Computed values

With r2SCAN, we obtain for RbLi₂O₃ (#44) a density of 2.907 g/cm³, a mean distance to the nearest neighbour of 1.859 Å, a lattice constant a of 4.376 Å, a lattice constant b of 13.33 Å, a lattice constant c of 5.770 Å and a mean distance from Rb to its 6 nearest neighbours of 2.807 Å.
Calculations on MgTaPd₆ (#123) with PBEsol yield a resistivity at 300 K of 15 μΩ cm.
With HSE06, we obtain for MoCo (#123) (biaxially strained by +1% in the (001) plane) a volume of 13 Å³ per atom.
Calculations on RbHgScF₆ (#149) with HSE06 (remark: doubtful: it includes the strain energy of another functional's geometry) yield an energy of formation of -3.0 eV per atom.
Calculations on CdI2-type ZrSe₂ with rev-vdW-DF2 yield an energy relative to the R-3m structure of -11.53 meV/atom.
With PBEsol, we obtain for Na₂LiNb₃O₆ (#8) a volume of 11 Å³ per atom.
With MS2, we obtain for Sr2Pd (Fm-3m) (remark: doubtful: it includes the strain energy of another functional's geometry) an energy of formation of -0.3 eV per atom.
Calculations on Ta4W (I4/m) with HSE06 yield a volume of 18 Å³ per atom.
Calculations on Al₂HfZn₃ (#123) with optB86b-vdW (remark: doubtful: it includes the strain energy of another functional's geometry) yield an energy of formation of -0.1 eV per atom.
Calculations on Al₃As₂Sb (#44) with revTPSS (remark: doubtful) yield a hole mass (harmonic mean over directions) of 0.244 m_e.
With PBEsol+D3(BJ), we obtain for Ba₂HfSe₄ (#139) (biaxially strained by +1.5% in the (001) plane) a volume of 30 Å³ per atom.
With PBEsol+D3(BJ), we obtain for Pb₃Ge₂Si (#156) a computed band gap of 0.0 eV.